Calculated properties

Crystal	Symmetry	System	Method	Remark	Result
MgCdZn2Se4	I-42m	-	r2SCAN+D3(BJ)	-	electron effective mass 0.15 m_e
Cd2Zn2SeTe3	Pmm2	-	PET-OMat-S (machine-learned potential)	-	volume 31.2 Å³/atom
ScGaAl2N4	P3m1	[0001] axis strained uniaxially by -0.5%	PBEsol	without LO-TO splitting	highest zone-center phonon 761 cm-1
CdZr3N	Pmmm	on the lattice of MgZr3N	PBEsol	-	density of states within about 0.2 eV of the Fermi level 0.656 states/eV per atom; Drude plasma energy (mean over directions) 3.304 eV; resistivity times mean free path, ρλ (mean over directions) 17.68 10⁻¹⁶ Ω m²